Simulation summary

| formula | symmetry | system | theory | remark | Debye temperature (elastic) [K] |
|---|---|---|---|---|---|
| SbScO₃ | R3m, rhombohedral | - | SOGGA11 | - | 239.1 |
| SnIn₂HgI₄ | C2/m, monoclinic | - | MACE-MPA-0 (machine-learned potential) | - | 95.96 |
| Ta4AgPd5 | Cmmm | - | DFT (PBEsol) | - | 309.9 |
| V₂ScLuO₈ | I-4m2, tetragonal | - | HISS | - | 494.7 |
| Al₂InNAs₂ | Cm, monoclinic | - | SevenNet-0 (machine-learned potential) | doubtful: it relaxed to a cell whose proportions differ from the given one's by over 8% | 262.7 |
| AlGa₅P₄Sb₂ | Pmm2, orthorhombic | - | PET-OMat-S (machine-learned potential) | - | 346.4 |
| Si₃Ge₂Sn | P3m1, trigonal | - | DFT (PBEsol) | - | 369.1 |
| YInCu2O4 | P-3m1 | 1 + 1 superlattice | DFT (PBEsol) | - | 338.9 |
| InTlYCsI₆ | R3, rhombohedral | - | PET-OMat-S (machine-learned potential) | - | 69.84 |
| Cs2Ba2AsSb | P4mm | - | DFT (PBEsol) | - | 100.9 |
| PbHg2MgTe2S2 | C2 | - | DFT (PBEsol) | - | 122.5 |
| YSbS₃ | P2₁/m, monoclinic | - | DFT (PBEsol) | - | 311.9 |
| V2Re | P-3m1 | - | DFT (PBEsol) | - | 429.1 |
| Al₅NP₃Sb | Cm, monoclinic | - | SevenNet-l3i5 (machine-learned potential) | - | 414.2 |
| ZnCsP | P-6m2, hexagonal | - | DFT (PBEsol) | - | 254.8 |
| Pt₂ZrSr | P4/mmm, tetragonal | - | DFT (PBEsol) | - | 223.0 |
| InMnAgTe₃ | P1, triclinic | - | DFT (PBEsol) | - | 156.2 |
| Ti₃ZrN₄O₂ | Cm, monoclinic | - | MACE-MPA-0 (machine-learned potential) | - | 604.3 |
| CdCsP | P4/nmm, tetragonal | - | DFT (PBEsol) | - | 187.7 |
| NaCu3S2 | P-3m1 | - | DFT (PBEsol) | - | 220.1 |
| GaIn₃ScN₅ | R3m, rhombohedral | - | DFT (PBEsol) | - | 407.6 |
| SnMg₂SiO₆ | C2/m, monoclinic | - | rigid-ion Morse (force field) | - | 493.6 |
| Hf2WIn | P4/mmm | - | DFT (PBEsol) | - | 268.3 |
| Mg2Cd4ZnSe7 | R3m | - | DFT (PBEsol) | - | 202.5 |